When ordered Li2Mg0.5Zn0.5Si0.5Ge0.5O4 in Pm, no. 6 (pressure: 3 GPa) is calculated with r2SCAN+D3(BJ), the calculated bandgap is 4.67 eV.
When thiospinel nickel cobalt sulfide (-2.4% isotropic strain within the (110) plane) is calculated with GGA-PBEsol, the near-Fermi-level density of states (DOS, window half-width ≈ 0.4 eV) is 0.496 states/eV per atom and the direction-averaged in-plane stress σ_ip (positive for tension) is -6.474 GPa.
We ran GGA-PBE on SrPbHf2O6 in I-42m, no. 121 (remark: doubtful: it includes the strain energy of another functional's geometry) and found that its formation enthalpy is -2.89 eV per atom.
We ran GGA-PBE on GeCuPF in P4/mmm, no. 123 (remark: without LO-TO splitting) and found that its top zone-centre optical mode is 400 1/cm.
Experiment gives V2AlC (MAX phase, P63/mmc) at ambient pressure a band gap of 0 eV (a metal, no gap). When V2AlC MAX phase in P63/mmc (at 3 GPa) is calculated with GGA-PBEsol, the calculated bandgap is 0.00 eV.
When ordered Ba0.5Sr0.5TiO3 in Fm-3m, no. 225 (-3% isotropic strain within the (111) plane) is calculated with rigid-ion Morse (force field), the ΔE vs. the undeformed cell is 28.67 meV/atom and the direction-averaged in-plane stress σ_ip (positive for tension) is -12.98 GPa.
When AgGaOTe in R3m, no. 160 (pressure: 4 GPa) is calculated with r²SCAN, the near-Fermi-level density of states (DOS, window half-width ≈ 0.2 eV) is 0.332 states/eV per atom.
When rock salt indium monoselenide is calculated with GGA-PBEsol, the near-Fermi-level density of states (DOS, window half-width ≈ 0.2 eV) is 0.480 states/eV per atom.